Computed values

Compound & Symmetry & Method & Result \\
\hline
Mg2Ni2Ge & Immm & r2SCAN & dNN(Ni–Ge) 2.31 Å; dNN(Mg–Ni) 2.73 Å \\
Ag₃Pd₃Se₈ & R-3m, No. 166 & r2SCAN & dNN(Pd–Se) 2.53 Å; dNN(Ag–Se) 2.59 Å \\